Computed values

[r²SCAN] monoclinic hafnia, magnesium interstitial (Mg(i)) (remark: the guest may have taken a host atom's site; this charge state isn't settled): distance from the Mg atom to its nearest neighbour, O (charge -2) = 1.94 Å
[r²SCAN] Au-doped Σ9 (114)[1-10] symmetric tilt grain boundary in bcc Mo, Mo-site substitution, d = 1.9 Å from the GB plane, GB area per solute 0.84 nm² (remark: this method missed its lab check): segregation energy from a substitutional site in bulk Mo (negative if bound) = -0.78 eV
[r2SCAN+rVV10] In monomer on monolayer WSe2, not reacted with the substrate (remark: this method missed its lab check): binding energy against the free atom (positive if bound) = 0.91 eV
[r2SCAN on r2SCAN+rVV10 geometries] a-InGaZnO4 functionalized with OH at 6.9 groups/nm², O atom (bonded to C; accepting an H bond from O) of intact adsorbed CO2, coverage 0.86 × 10¹⁴ cm⁻² (remark: one small patch, and a learned potential made the glass; the surface is metastable, as it has a lower form; at best metastable, as a reacted form is lower; a bond of the surface opens): Bader charge of O (ground state) = -1.21 e, Bader charge of O (with the core hole, counting its charge) = -0.68 e, adsorbate's gain of Bader electrons with the core hole (which overstates the charge transfer) = 0.33